With PBE, we obtain for LiNi₆Ge₄ (space group R3̄m) an E_f of -0.3 eV/atom.